Computed values

| crystal | system | method | remark | result |
|---|---|---|---|---|
| Al(NMe2)3 adsorbed on hydroxylated monoclinic HfO2(-111), with 2.3 terminal OH and 2.3 bridging OH per nm² | coverage 0.76 per nm², intact | r2SCAN+rVV10 | - | shortest N-Hf bond length between adsorbate and surface 2.37 Å; shortest Al-O bond length between adsorbate and surface 1.81 Å; largest-magnitude change in Al-N bond length on adsorption (signed) 0.188 Å; largest-magnitude change in C-N bond length on adsorption (signed) 0.042 Å |
| HN(CH3)2 on Si-terminated HfSi(210) (b < c < a setting) | - | rev-vdW-DF2 | - | minimum adsorbate–surface N–Hf distance 2.38 Å; carbon–nitrogen bond length in the adsorbate 1.48 Å |
| N2H4 adsorbed on HfN(100) exposing both Hf and N atoms | - | rev-vdW-DF2 | the program warned about an electronic state | minimum adsorbate–surface N–Hf distance 2.49 Å; nitrogen–hydrogen bond length in the adsorbate 1.03 Å; N–N bond length in the adsorbate 1.46 Å |